Simulation summary

* monoclinic C14H8Br2 in C2/c, monoclinic: r2SCAN+rVV10 effective electron mass along a* 2.1 m0, electron m* (∥ b) 3.3 m0, electron m* (∥ c) 11 m0
* Sr2GdCu2RuO8 in P4/mmm: r2SCAN meta-GGA elastic shear modulus 74.1 GPa, Young's modulus of elasticity 191 GPa, Poisson's ratio ν 0.29, ρ 6.71 g/cm^3, bulk modulus (K) 143 GPa, A^U 0.67 [experiment: bulk modulus = 147 GPa (tetragonal, powder, Birch-Murnaghan fit to 32 GPa, with pressure derivative 8.5, synchrotron XRD)]
* monoclinic ZnMnP2O7 in P2_1/c, monoclinic: HSE06 hybrid DFT theoretical smallest direct gap 5.07 eV
* EuWO4 in I41/a: r2SCAN meta-GGA magnetic moment 1.17 μ_B/atom
* pyrite-type ruthenium dioxide: HSE06 hybrid DFT me* 0.96 m0
* rhombohedral La4P2Te in R-3m, rhombohedral: r2SCAN+rVV10 N(EF) with SOC 0.47 per eV per atom
* triclinic TlCoFe2Br8 (thallium cobalt iron bromide) in P1, triclinic: r2SCAN+U+rVV10 absolute local spin moment on Co including SOC 2.61 Bohr magnetons, net spin magnetic moment including spin–orbit interaction 5.99 μB per formula unit
* tetragonal YbNi4P2 (ytterbium nickel phosphide) in P4_2/mnm, tetragonal: r2SCAN meta-GGA Im ε_inter at ħω = 3 eV 8.0, Im ε_inter at ħω = 5 eV 6.3